First-principles data

According to HSE, VSe (#194) has a maximum local moment m_max of 2.48 μ_B, a μ0M of 0.00 T and an E(lowest non-FM order) − E(FM) of -205 meV per magnetic atom.